Calculated properties

strontium hexafluoroarsenate (I4̄2d, tetragonal); r2SCAN (remark: without LO-TO splitting); highest zone-center phonon frequency: 753 cm-1
tetradymite (Bi₁₄Te₁₃S₈); r2SCAN+rVV10 (remark: without LO-TO splitting); highest zone-center phonon frequency: 228 cm-1
Cs2PuCl6 (P-3m1); r2SCAN+rVV10 (remark: without LO-TO splitting); highest zone-center phonon frequency: 301 cm-1
SrK₄Si₃O₉ (Ama2, orthorhombic); r2SCAN (remark: has imaginary modes; without LO-TO splitting); highest zone-center phonon frequency: 1070 cm-1